How well do first-principles methods describe double perovskite Ba2ZnOsO6?

Lattice constant a. Calculations give 8.172 Å with DFT-PBE. Experiment gives 8.098 Å (double perovskite).